Calculated properties

Compound & Space group & Case & Functional & Remark & Result \\
\hline
oxygen interstitial close to the amorphous Al$_2$O$_3$/amorphous InGaZnO$_4$ interface & - & within amorphous InGaZnO$_4$, 4.4 Å off interface 1, attached to 2 O in charge state q = +2, to 2 Ga and 1 Zn in charge state q = -2 & HSE & one site in one model; its depth differs with its charge & total spin magnetization in charge state +1 1 Bohr magnetons; shortest bond length of the O atom, to O, charge state +1 1.298 Å; IAO charge on the oxygen atom (q = +1) -0.22 e; largest atomic Hirshfeld spin population, on O, charge state +1 0.49 Bohr magnetons \\
amorphous TiSi$_2$O$_6$ with one added Ir atom & - & net charge +1, Fermi energy at midgap, cell average over ground-state sites & DD-PBE0 on r²SCAN geometries & not checked against measurements; a learned potential made the glass & solution energy relative to a free Ir atom -3.45 eV \\
the gas-phase protolysis Sc(N(CH3)2)3 + N2H4 → Sc(N(CH3)2)2(NH2NH) + HN(CH3)2 & - & - & r²SCAN-D4//ωB97X-D3(BJ) & the same calculation in ωB97M-V missed its lab check on transition metals' reaction enthalpies & ΔH$_{rxn}$ at 298 K -50.6 kJ/mol \\
the aqueous cleavage of the Zr-O bond of Zr(OH)3-OZr(OH)3 (a cluster model of ZrO2) by HF2⁻ & - & 6 further explicit waters, etchant at 1 mol/L, a path on which the metal first binds the new group & PBE0-D3(BJ)/SMD//B3LYP-D4 & this method missed its lab check; includes the metal's uptake of water; the metal may hold too few waters; forms with a further bridge, which can be much lower, were left out & Gibbs free energy of the product complex relative to the separated reactants at 25 °C -105.3 kJ/mol \\
solute Zn at the Σ11 (113) [1$\bar{1}$0] symmetric tilt boundary of a bcc Mo bicrystal & - & substitutional (Mo replaced), solute loading 1.01 atoms per nm² & r²SCAN + Landauer transport & this method missed its lab check on pure metals' clean boundaries; may not be converged & Δγ$_{GB}$ (specific resistance change from the clean GB) 0.029 fΩ m²; specific resistance 0.887 fΩ m²; mean probability of electron backscattering at the interface 52.0 %; area-normalised Landauer conductance, G/A 0.5858 ×10¹⁵ S/m² \\
vapor-phase conversion of MoCl$_4$ into MoH(SH)Cl$_4$ via H$_2$S oxidative addition & - & - & PBE0-D3(BJ)//ωB97X-D3(BJ) & the same calculation in ωB97M-V missed its lab check on activation energies & singlet TS enthalpy relative to isolated reactants (T = 298 K) 102.4 kJ/mol \\
bond scission in adsorbed SiF$_4$ yielding SiF$_3$* + F* on the Si/Ti-terminated (131) plane of the C54 polymorph of TiSi$_2$ (Miller indices for a < b < c) & - & - & r²SCAN+rVV10//rev-vdW-DF2 & not checked against measurements & reaction energy relative to isolated adsorbed species, without coadsorbate interactions -1.44 eV \\
theta-aluminium oxide & - & silicon–magnesium defect pair (SiAl–MgAl), charge -1, spin 1/2, on the Al site with 4 O at a mean 1.77 Å and the Al site with 6 O at a mean 1.93 Å, about C1 symmetry, nucleus: O with 1 Si at 1.71 Å and 2 Al at 1.82 to 1.84 Å, 1.71 Å from the atom with the most spin & DD-PBE0 on HSE06 geometries & this charge is never the stable one & ¹⁷O isotropic hyperfine coupling constant -164 MHz; ¹⁷O dipolar hyperfine coupling T (A∥ = a$_{iso}$ + 2T) -15.2 MHz; C$_Q$(¹⁷O) 3.77 MHz; net unpaired spin inside the atomic Voronoi polyhedron 0.105 electrons \\
the reaction AlH3(N(CH3)3)* → AlH2(N(CH3)3)* + H* on Al/Ir-terminated IrAl(110) precovered with 2.9 CH2CHCH2 per nm² & - & 1.02 nm² cell & rev-vdW-DF2 & this method missed its lab check on clean surfaces' barriers; only an estimate, as no saddle converged & E$_{TS}$ relative to the gas-phase reactant -2.48 eV; ΔE$_a$,app (covered − clean), with gas-phase reference states 1.02 eV \\
In$_2$O$_3$ in the amorphous state & - & O atom (bonded to 4 In; 3.20 Å from the defect) at interstitial H (charge -1; as a hydroxyl; nearest metals In at 2.5 Å, In at 2.6 Å, In at 2.8 Å, In at 2.8 Å and In at 3.0 Å) & r²SCAN & not checked against measurements; a learned potential made the glass; it may ionize in a larger cell; metals trap two of the electrons, and in HSE06 such forms are almost never as stable as charge +1; includes a lasting rearrangement of the glass; without the cell's charged background, about 0.2 eV higher per unit of positive charge; with the core hole its sign may differ & ΔE$_B$(O 1s, initial state) with respect to the pristine-film O average 0.24 eV; initial-state O 1s core-level binding energy shift relative to the same atom in the defect-free structure 0.06 eV \\
orthorhombic zirconium disilicide (ZrSi$_2$) & Cmcm, #63 & tantalum replacing silicon (TaSi), lowest of the nonequivalent sites, elemental-reference or zero-vacancy-energy bounds for the rich limits, equilibrium with other compounds disregarded & optB86b-vdW on r²SCAN geometries & not checked against measurements & solution energy of Ta under Zr-rich conditions, relative to bulk Ta 0.71 eV; solution energy of Ta under Si-rich conditions, relative to bulk Ta 1.71 eV \\
Cl diffusion along the coincidence interface of Ir(111) with two sheets of graphene & - & surface cell ratio 13:16, relative rotation 13.9°, residual graphene strain -0.5% / -0.5% & RPBE+D4 & the same calculation in r2SCAN missed its lab check; an idealized interface; its electronic state is unsure; its dispersion energy is unsure & relative energy of the substitutional Cl–vacancy pair on Ir sites, referenced to the most stable Cl state there 1.60 eV; energy of the Cl interstitial/interstitialcy relative to the lowest-energy Cl configuration there 0.00 eV \\
gaseous SeMe(SiH3) & - & name: methyl(silyl)selenium & binary-encounter-Bethe (BEB) theory on G0W0 levels//ωB97X-D3(BJ) & this method missed its lab check & maximum total EI cross section 12.5 Å² \\
hydroxylated monoclinic HfO2(001), with 7.6 bridging OH per nm² & - & band of the bend of OH bonded to two Hf (the 2nd highest in wavenumber of 5 such; one mode per cell) at the reacting site after the step O-H* + (O)2HfCl2* → (O)3HfCl* + HCl (earlier: HfCl4 binds at O-H and loses Cl as HCl, then the grafted group loses Cl as HCl to another O-H; one surface proton had also moved), 1.1 nm² cell & rev-vdW-DF2 & such values missed their lab check in r2SCAN+rVV10; the product may have lower forms & harmonic frequency ω 1092 cm^-1 \\
Cu2O & Pn-3m & Zn on Cu's site next to Zn on Cu's site, in its lowest form at each charge & HSEsol & not checked against measurements & relaxation volume of the defect with charge +1, electron chemical potential at the VBM 5.4 Å³; relaxation volume at charge +1, Fermi level at the bottom of the conduction band 9.1 Å³ \\
the aqueous cleavage of the Ge-O bond of Ge(OH)3-OGe(OH)3 (a cluster model of GeO2) by oxalic acid & - & 3 further explicit waters, etchant at 1 mol/L, associative path & LC-ωPBE-D3(BJ)/SMD//B3LYP-D4 & this method missed its lab check; in ωB97M-V/SMD it lies below a neighboring minimum, so is no barrier from that side & ΔG of TS2 vs. separated reactants (H transfer, 25 °C) 32.5 kJ/mol \\
pre-reactive complex of the abstraction IrCl₃ + SiCl₃ → IrCl₂ + SiCl₄ in the gas phase & - & spin multiplicity 4 & PW6B95-D3(BJ)//ωB97X-D3(BJ) & not checked against measurements; a run didn't converge; strong spin-orbit coupling is left out & ΔH(298 K) relative to separated reactants -196.6 kJ/mol \\
amorphous indium-zinc oxide (1:5 In:Zn) & - & O atom (bonded to 4 Zn; 3.13 Å from the defect) at an O vacancy (charge 0; the missing O was bonded to 1 In and 3 Zn; nearest metals Zn at 1.3 Å, Zn at 1.5 Å, Zn at 2.1 Å, In at 2.6 Å and In at 3.4 Å) & LAK on r²SCAN geometries & such values missed their lab check; a learned potential made the glass; includes a lasting rearrangement of the glass & ¹⁷O C_Q -3.52 MHz \\
Si2N2O & Cmc21 & C on N's site next to N on O's site, charge +1, spin 1/2, about C1 symmetry, nucleus: Si with 1 O at 1.64 Å, 2 N at 1.70 to 1.71 Å and 1 C at 2.02 Å, 3.15 Å from the atom with the most spin & r²SCAN on HSE06 geometries & the isotropic part lacks core polarization & isotropic hyperfine constant a(²⁹Si) -73.8 MHz; A$_{dip}$(²⁹Si) (A∥ = A$_{iso}$ + 2A_dip) -9.63 MHz \\
the reaction RuCp2* → Ru(Cp)* + (Cp)* on Ru(0001) precovered with 3.8 CO per nm² & - & 1.59 nm² cell & rev-vdW-DF2 & this method missed its lab check on clean surfaces' barriers; the saddle is mainly another motion than the bond's breaking; the clean surface's value is doubtful & ΔE$_a$,app (covered − clean), with gas-phase reference states -0.20 eV \\
diamond(100)-(2×1), with one H on each dimer atom & - & etch step H(g) → H (on its neighbour C), with the surface's C-C parted (the first reaction of H• near the C-C back bond of (*C)2(*CH)CH), 1.01 nm² cell & r²SCAN+rVV10 & - & r(C-H) at the TS, bond formed 1.36 Å; lower bound on the imaginary frequency of the transition state 1099 cm^-1 \\
clean rutile-type GeO$_2$(110) & - & etch step CF4(g) → CF3 (on 1 O) + F (on 1 Ge) (CF4 breaking its C-F bond), in-plane cell area of 1.07 nm² & r²SCAN+rVV10 & sensitive to the slab's thickness; charges from the smooth valence density & atoms-in-molecules charge on the reacting germanium atom in the transition structure 2.60 e; atoms-in-molecules charge on the reacting oxygen atom in the transition structure -1.22 e; atoms-in-molecules charge on the reacting carbon atom in the transition structure 2.60 e; atoms-in-molecules charge on the reacting fluorine atom in the transition structure -0.72 e \\
amorphous indium-zinc oxide (1:2 In:Zn) & - & O atom (neighbours In at 2.11 Å (which has 5 O), In at 2.14 Å (6 O), In at 2.14 Å (6 O), In at 2.27 Å (5 O)), no defects, quench #2, broadening = 1 eV, energy calibrated to expt. ZnO peak & r²SCAN with a full core hole & such values missed their lab check; a learned potential made the glass & oxygen K-edge photoabsorption onset (defined by σ reaching 0.25 Mb) 531.84 eV; centroid energy of the O K-edge absorption spectrum between 528 and 548 eV 538.61 eV; O K-edge XANES peak energy (peak 1 of 2) 533.5 eV; O K-edge photoabsorption peak location (no. 2 of 2) 541.0 eV \\
trigonal Pd$_2$Al$_3$ & P$\bar{3}$m1, #164 & freestanding 0.63-nm-thick (11$\bar{2}$0)-oriented thin film, thickness of 3 atomic planes & PBEsol on rescaled r²SCAN geometries & this method missed its lab check on elements' work functions & Φ 4.68 eV \\